{"compound": "c-boron nitride", "system": "Co incorporated on the B sublattice, charge 0, spin 1, about Cs symmetry, nucleus: Co with 4 N at 1.77 to 1.79 Å, part of the defect and with the most spin", "method": "DD-PBE0 on HSE06 geometries", "remark": "transition-metal guests' couplings missed their lab check; the orbital term is left out, and may be large", "⁵⁹Co isotropic hyperfine parameter a [MHz]": -90.8, "anisotropic ⁵⁹Co hyperfine parameter b (A∥ = a + 2b) [MHz]": 54.7}
{"compound": "InGaZnO4 (indium gallium zinc oxide)", "space_group": "P2/m", "system": "Co incorporated on the Ga sublattice, Ga and Zn ordered in rows, charge -1, spin 3/2, about Cs symmetry, nucleus: Co with 5 O at 2.00 to 2.26 Å, part of the defect and with the most spin", "method": "hybrid DFT (HSE06)", "remark": "transition-metal guests' couplings missed their lab check; the orbital term is left out, and may be large", "⁵⁹Co isotropic hyperfine parameter a [MHz]": -157, "anisotropic ⁵⁹Co hyperfine parameter b (A∥ = a + 2b) [MHz]": -12.4}
{"compound": "zinc-blende Si0.5Ge0.5", "space_group": "F-43m", "system": "Co incorporated on the Si sublattice, an ordered alloy, charge -1, spin 1, about Cs symmetry, nucleus: Co with 4 Ge at 2.36 to 2.41 Å, part of the defect and with the most spin", "method": "r2SCAN on HSE06 geometries", "remark": "transition-metal guests' couplings missed their lab check; the orbital term is left out, and may be large; in a test radical the isotropic part was over 25% off the all-electron value", "⁵⁹Co isotropic hyperfine parameter a [MHz]": -37.8, "anisotropic ⁵⁹Co hyperfine parameter b (A∥ = a + 2b) [MHz]": -28.0}
{"compound": "Ge (germanium)", "system": "Co at a substitutional site, at the measured lattice, charge 0, spin 1/2, about C3v symmetry, nucleus: Co with 4 Ge at 2.35 to 2.38 Å, part of the defect and with the most spin", "method": "DD-PBE0 on HSE06 geometries", "remark": "transition-metal guests' couplings missed their lab check; may be spin-contaminated; the orbital term is left out, and may be large", "⁵⁹Co isotropic hyperfine parameter a [MHz]": -78.7, "anisotropic ⁵⁹Co hyperfine parameter b (A∥ = a + 2b) [MHz]": 63.5}